We ran r²SCAN on HSE06 geometries on a defect pair of a B-on-Al substitution and a S-on-N substitution in wurtzite aluminum nitride (space group P6_3mc, #186) (charge 0, spin 1/2, about Cs symmetry, nucleus: Al with 4 N at 1.90 to 1.93 Å, 3.12 Å from the atom with the most spin, mean of 2 alike) (remark: this charge is never the stable one; the sign means little, as η is near 1) and found that its ²⁷Al C_Q is -1.46 MHz.